Calculated properties

formula; system; functional; remark; segregation energy from a substitutional site in bulk Mo (negative if bound) [eV]
niobium at the Σ9 (221)[1-10] symmetric tilt grain boundary in bcc molybdenum; segregation site: most open Mo, boundary area per solute atom = 0.89 nm²; r²SCAN; this method missed its lab check; -0.50
P at the coincidence-site interface joining Mo(110) to TiN(001); Mo-site substitutional solute 1.5 Å off the interface plane, 1 solute per 0.84 nm², 12:10 surface-cell ratio, 26.2° in-plane rotation, TiN under -1.9% and -4.1% strain; r²SCAN; "not checked against measurements; an idealized interface, with no sites tried inside the TiN; the solute relaxes over 1 Å off that site"; -1.44